Simulation summary

| formula | space group | system | theory | mean atomic volume [A^3/atom] |
|---|---|---|---|---|
| GeN₄Sn₂ | I4̄2d, #122 | - | PET-OMat-S (machine-learned potential) | 14.0 |
| Pd4S5F3 | Imm2 | at 12 GPa | PBE | 15.3 |